Calculated properties

gas-phase reaction MoOCl4 + Si(OCH3)(OSiH3)3 → MoO(CH3O)Cl3 + SiCl(OSiH3)3, second reactant: a molecular model of a methoxy group; surface modeled: silica by transition-state theory with Eckart tunneling on ωB97M-V//ωB97X-D3(BJ) (remark: not checked against measurements) → log10 of the rate constant in cm³ molecule⁻¹ s⁻¹ (100 °C, high-pressure limit) -24.0, log10 of the rate constant in cm³ molecule⁻¹ s⁻¹ (200 °C, high-pressure limit) -22.6, log10 of the rate constant in cm³ molecule⁻¹ s⁻¹ (300 °C, high-pressure limit) -21.6, log10 of the rate constant in cm³ molecule⁻¹ s⁻¹ (400 °C, high-pressure limit) -20.9
the gas-phase reaction Ru(EtCp)(dmpd) + SiH(NH2)3 → RuH(dmpd) + Si(NH2)3(cyclo[C(CH2CH3)CHCHCHCH]), second reactant: a molecular model of a hydride on nitride; surface modeled: silicon nitride; dmpd: 2,4-dimethylpentadienyl by transition-state theory with Eckart tunneling on PW6B95-D3(BJ)//ωB97X-D3(BJ) (remark: not checked against measurements; in ωB97M-V at 300 °C it's limited by the products' separation, so only an upper bound; another of the model's groups binds in the highest saddle, which may lie too low) → log10 of the rate constant in cm³ molecule⁻¹ s⁻¹ (100 °C, high-pressure limit) -50.2, log10 of the rate constant in cm³ molecule⁻¹ s⁻¹ (200 °C, high-pressure limit) -41.2, log10 of the rate constant in cm³ molecule⁻¹ s⁻¹ (300 °C, high-pressure limit) -35.4, log10 of the rate constant in cm³ molecule⁻¹ s⁻¹ (400 °C, high-pressure limit) -31.3
the gas-phase protolysis Pt(CH3)3Cp + HCl → Pt(CH3)2CpCl + CH4 by transition-state theory with Eckart tunneling on ωB97M-V//ωB97X-D3(BJ) (remark: this method missed its lab check on rates) → log10 of the rate constant in cm³ molecule⁻¹ s⁻¹ (100 °C, high-pressure limit) -31.4, log10 of the rate constant in cm³ molecule⁻¹ s⁻¹ (200 °C, high-pressure limit) -27.8, log10 of the rate constant in cm³ molecule⁻¹ s⁻¹ (300 °C, high-pressure limit) -25.4, log10 of the rate constant in cm³ molecule⁻¹ s⁻¹ (400 °C, high-pressure limit) -23.6
gas-phase reaction CuCl + CH3 → Cu + CH3Cl by transition-state theory with Eckart tunneling on PBE0-D3(BJ)//ωB97X-D3(BJ) (remark: not checked against measurements; the pair may be trapped as a complex) → log10 of the rate constant in cm³ molecule⁻¹ s⁻¹ (100 °C, high-pressure limit) -16.4, log10 of the rate constant in cm³ molecule⁻¹ s⁻¹ (200 °C, high-pressure limit) -15.7, log10 of the rate constant in cm³ molecule⁻¹ s⁻¹ (300 °C, high-pressure limit) -15.1, log10 of the rate constant in cm³ molecule⁻¹ s⁻¹ (400 °C, high-pressure limit) -14.8
MoCl4 + N2H4 → Mo(NH2)2Cl4 (gas phase, oxidative addition) by transition-state theory with Eckart tunneling on PW6B95-D3(BJ)//ωB97X-D3(BJ) (remark: the same calculation in ωB97M-V missed its lab check on rates; needs a change of spin, so may be far slower; may be far slower at low pressure) → log10 of the rate constant in cm³ molecule⁻¹ s⁻¹ (100 °C, triplet path, high-pressure limit) -21.4, log10 of the rate constant in cm³ molecule⁻¹ s⁻¹ (200 °C, triplet path, high-pressure limit) -19.9, log10 of the rate constant in cm³ molecule⁻¹ s⁻¹ (300 °C, triplet path, high-pressure limit) -18.9, log10 of the rate constant in cm³ molecule⁻¹ s⁻¹ (400 °C, triplet path, high-pressure limit) -18.1
exchange reaction Pt(CH3)2(CO)2(g) + AlCl3(g) → Pt(CH3)Cl(CO)2(g) + Al(CH3)Cl2(g) by transition-state theory with Eckart tunneling on ωB97M-V//ωB97X-D3(BJ) (remark: not checked against measurements; overstated, as the saddle lies below the reactants) → log10 of the rate constant in cm³ molecule⁻¹ s⁻¹ (100 °C, high-pressure limit) -16.5, log10 of the rate constant in cm³ molecule⁻¹ s⁻¹ (200 °C, high-pressure limit) -16.3, log10 of the rate constant in cm³ molecule⁻¹ s⁻¹ (300 °C, high-pressure limit) -16.1, log10 of the rate constant in cm³ molecule⁻¹ s⁻¹ (400 °C, high-pressure limit) -16.0
the gas-phase ligand exchange Cu(Me-amd) + Al(CH3)3 → Cu(CH3) + Al(Me-amd)(CH3)2, Me-amd: N,N'-dimethylacetamidinate by transition-state theory with Eckart tunneling on PBE0-D3(BJ)//ωB97X-D3(BJ) (remark: not checked against measurements; in ωB97M-V at 300 °C it's limited by collisions, so only an upper bound; overstated, as the saddle lies below the reactants) → log10 of the rate constant in cm³ molecule⁻¹ s⁻¹ (100 °C, high-pressure limit) -9.5, log10 of the rate constant in cm³ molecule⁻¹ s⁻¹ (200 °C, high-pressure limit) -9.4, log10 of the rate constant in cm³ molecule⁻¹ s⁻¹ (300 °C, high-pressure limit) -9.4, log10 of the rate constant in cm³ molecule⁻¹ s⁻¹ (400 °C, high-pressure limit) -9.4
exchange reaction TiCl4(g) + Si2H6(g) → TiHCl3(g) + SiH3SiH2Cl(g) by transition-state theory with Eckart tunneling on r2SCAN-D4//ωB97X-D3(BJ) (remark: not checked against measurements) → log10 of the rate constant in cm³ molecule⁻¹ s⁻¹ (100 °C, high-pressure limit) -30.0, log10 of the rate constant in cm³ molecule⁻¹ s⁻¹ (200 °C, high-pressure limit) -26.5, log10 of the rate constant in cm³ molecule⁻¹ s⁻¹ (300 °C, high-pressure limit) -24.2, log10 of the rate constant in cm³ molecule⁻¹ s⁻¹ (400 °C, high-pressure limit) -22.5